DFT results

| Compound | Symmetry | Case | Method | Remark | Surface energy σ [J/m^2] |
|---|---|---|---|---|---|
| Mg3MoN4 | P-1 | (1 -4 0) face | r2SCAN meta-GGA | - | 1.2 |
| Sc3HfFePd3Sb4 | R3m | (01-12) face | r2SCAN+rVV10 | - | 1.6 |
| YPdF7 | P21 | (0 0 1) face | r2SCAN meta-GGA | - | 0.3 |
| B2 MnZn | - | (1 1 0) face | r2SCAN meta-GGA | - | 1.5 |
| NaInS2 | P-4m2 | (1 1 3) face | r2SCAN meta-GGA | - | 0.5 |
| Y2Rh3AuHg2 | Pmmm | (1 0 0) face | r2SCAN+rVV10 | - | 1.7 |
| MnFeB | P63mc | (10-13) face, ISPIN = 1 | DFT (PBEsol) | - | 3.3 |
| Mn5Ge3 | P63/mcm | (10-10) face | r2SCAN meta-GGA | - | 1.4 |
| Ba3Ti6Ta2O21 | P63/mcm | (10-10) surface | r2SCAN meta-GGA | - | 0.8 |
| VN | I4/mmm | (1 1 0) face | r2SCAN meta-GGA | - | 1.2 |
| HfAsTe | Immm | (0 0 1) face | r2SCAN+rVV10 | - | 0.6 |
| BaTi2Te4 | C2/m | (2 0 1) face | r2SCAN meta-GGA | - | 0.3 |
| Na3Cd4VS8 | P-4 | (001) surface | r2SCAN+rVV10 | - | 0.4 |
| ScZnPS | P3m1 | (11-20) face | r2SCAN+rVV10 | - | 1.0 |
| NaBaTaTcO6 | F-43m | (2 1 1) face | r2SCAN meta-GGA | may be polar | 1.4 |
| LiAgTi2N2S2 | Pmm2 | (001) surface | r2SCAN meta-GGA | - | 0.4 |
| Ni3Ge2 | R-3m | (0001) surface, no spin | r2SCAN meta-GGA | - | 1.4 |
| TiMo4Mn3 | R-3m | (12-32) face | r2SCAN meta-GGA | - | 2.4 |
| Cs2LaF5 | Pnma | (1 1 1) face | r2SCAN meta-GGA | perhaps lowered by a distortion | 0.3 |
| CdSn2As2 | I41/amd | (103) surface | r2SCAN+rVV10 | - | 0.5 |
| BiPO4 | Pnma | (1 0 0) face | r2SCAN meta-GGA | - | 0.7 |
| Co5AlSi2 | P4/mmm | (1 1 3) face | r2SCAN meta-GGA | - | 2.3 |
| Fe3As | P63/mmc | (11-20) face | r2SCAN meta-GGA | - | 1.3 |
| Mn7W2N9 | C2 | (100) surface | r2SCAN meta-GGA | - | 1.6 |